DFT results

Within LDA, a Cl-on-Se substitution (Cl_Se) in Bi3SeS3 (space group P2_1/m) (1 in 4) (remark: doubtful) is found to have a substitutional energy of -0.6 eV. A Mn-on-Sc substitution (Mn_Sc) in scandium aluminate perovskite (space group Pnma) (1 in 8) was studied in PBEsol (remark: doubtful: the cell isn't fully relaxed), where its substitutional energy equals 5.8 eV.